First-principles data

HSE06 on r2SCAN geometries run on amorphous InGaZnO₄ quenched at 270 K/ps, O atom (bonded to 3 In and 1 Zn; to 2 In and 2 Zn without the defect; 3.78 Å from the defect) at an O vacancy (charge +2; the missing O was bonded to 1 In, 1 Ga and 2 Zn; nearest metals Zn at 1.6 Å, In at 2.3 Å, Zn at 2.3 Å, Ga at 2.7 Å and In at 3.4 Å) (remark: such values missed their lab check; a learned potential made the glass) finished: ¹⁷O quadrupolar coupling constant C_Q = 3.28 MHz